Computed values

crystal	symmetry	case	functional	result	lab value
CoBe3S4	I-42m	-	DFT (r2SCAN)	density 2.88 g/cm³; energy above competing phases 36 meV/atom; cohesive energy 4.50 eV/atom	-
Ni7Co5	Cmmm	-	DFT (r2SCAN)	volume 10.6 Å³ per atom	-
Re4TbGe2(010) surface	Cmmm	-	DFT (r2SCAN)	work function 3.19 eV	-
SiB4O8	Pba2	temperature: 300	DFT (r2SCAN)	lattice thermal conductivity in its best direction at 300 K by the Boltzmann equation in r2SCAN 53.47 W/(m K); mean lattice thermal conductivity with one isotope of each element at 300 K by the Boltzmann equation in r2SCAN 50.96 W/(m K); share of the heat-carrying phonons' scattering that is by four-phonon collisions at 300 K by the Boltzmann equation in r2SCAN 4.8 %; free path beyond which half of the heat is carried at 300 K by the Boltzmann equation in r2SCAN 209.6 nm; lattice thermal conductivity along a at 300 K by the Boltzmann equation in r2SCAN 53.47 W/(m K); lattice thermal conductivity along b at 300 K by the Boltzmann equation in r2SCAN 49.45 W/(m K)	-
La3BiO4	P4/mmm	-	DFT (r2SCAN)	mean absorption of a small sphere in water from 700 to 1350 nm 25.3 μm² per μm³; mean absorption of a small sphere in water from 400 to 700 nm 11.3 μm² per μm³	-
AgLa2AuTe4	P21	temperature: 300	Boltzmann equation in PET-MAD, on a structure that the potential relaxed and DFT didn't	share of the lattice thermal conductivity that is tunnelling between modes at 300 K by the Boltzmann equation in a learned potential 43.43 %; share of the heat-carrying phonons' scattering that is by four-phonon collisions at 300 K by the Boltzmann equation in a learned potential 14.3 %; free path beyond which half of the heat is carried at 300 K by the Boltzmann equation in a learned potential 7.7 nm; lattice thermal conductivity along a at 300 K by the Boltzmann equation in a learned potential 0.39 W/(m K); lattice thermal conductivity along b at 300 K by the Boltzmann equation in a learned potential 0.54 W/(m K); lattice thermal conductivity along c at 300 K by the Boltzmann equation in a learned potential 0.38 W/(m K)	-
Co2CuO4	I41/amd	-	DFT (r2SCAN)	bulk modulus 218 GPa	-
MnNi2S3	R-3c	-	DFT (r2SCAN)	formation energy -0.67 eV per atom	-
AlBe3AgCu5	P4mm	-	DFT (r2SCAN)	magnetic moment 0.00 μB per atom	-
Al9Sb5Te6	Pmm2	temperature: 300	r2SCAN+rVV10	lattice thermal conductivity in its best direction at 300 K by the Boltzmann equation in r2SCAN 9.06 W/(m K); mean lattice thermal conductivity with one isotope of each element at 300 K by the Boltzmann equation in r2SCAN 5.12 W/(m K); share of the heat-carrying phonons' scattering that is by four-phonon collisions at 300 K by the Boltzmann equation in r2SCAN 12.1 %; free path beyond which half of the heat is carried at 300 K by the Boltzmann equation in r2SCAN 45.3 nm; lattice thermal conductivity along a at 300 K by the Boltzmann equation in r2SCAN 9.06 W/(m K); lattice thermal conductivity along b at 300 K by the Boltzmann equation in r2SCAN 3.55 W/(m K)	-
RbMgAlP2	P2/m	-	hybrid DFT (HSE06)	calculated band gap 2.04 eV	-
Rb2NaIn3Te6	Ibam	-	r2SCAN+rVV10	volume 34.1 Å³ per atom	-
beta-cristobalite SiO2	I-42d	-	DFT (r2SCAN)	calculated band gap 6.55 eV	SiO2 (phase not stated): band gap 9.0 eV (300 K)
BiPb3In(100) surface	Cm	-	r2SCAN+rVV10	surface energy 0.51 J/m²	-
NaCl-type BaO	-	-	DFT (r2SCAN)	density 5.97 g/cm³; energy above competing phases -514 meV/atom; cohesive energy 5.19 eV/atom	density 5.992 g/cm³ (rock salt, 298 K, X-ray density), cohesive energy 5.12 eV per atom (atomization enthalpy at 298 K, from measured heats, thermochemical cycle)
ScSbTe3	C2/c	temperature: 600, bands: hse06, carriers: holes, doping: 19	AMSET without the carriers' screening of phonons (r2SCAN's bands fitted to HSE06's, with spin-orbit coupling)	mobility of holes at 600 K by AMSET 11 cm²/(V s); mobility of holes at 600 K by AMSET along the second-best axis 11 cm²/(V s); share of polar phonons in the pure crystal's scattering of holes at 600 K 95 %; rate at which polar phonons scatter holes in the pure crystal at 600 K 144.1 per ps; mobility with 10¹⁹ holes per cm³ at 600 K by AMSET 10 cm²/(V s); conductivity with 10¹⁹ holes per cm³ at 600 K by AMSET 16 S/cm	-
Pt5Hf4SnS20	C2/m	-	G0W0@r2SCAN (with r2SCAN's spin-orbit coupling added)	calculated least direct gap by G0W0 with spin-orbit coupling 2.17 eV; calculated excess of the least direct gap over the band gap by G0W0 with spin-orbit coupling 0.13 eV	-
La4O5Te	P-3m1	-	DFT (r2SCAN)	volume 19.3 Å³ per atom	-
ScBr3	R-3	-	r2SCAN+rVV10	formation energy -1.95 eV per atom	formation enthalpy -751 kJ/mol (298 K)
Cu4In2Sn	Cmcm	(110) surface	DFT (r2SCAN)	work function 4.41 eV	-
Tc2BiLaO10	P1	-	r2SCAN with independent particles and HSE06's gap, at long wavelengths	long-wave birefringence by independent particles 0.045; long-wave refractive index by independent particles 2.20	-
In3GaP4	Pmn21	-	hybrid DFT (HSE06)	formation energy -0.37 eV per atom	-
Pb2TiVO6	P4mm	-	r2SCAN+U	largest atomic moment 0.71 μB; magnetisation 0.00 T; lead of parallel spins over the best other order -6 meV per magnetic atom	-
Be4ZnSe5	R3m	-	DFT (r2SCAN)	bulk modulus 76 GPa	-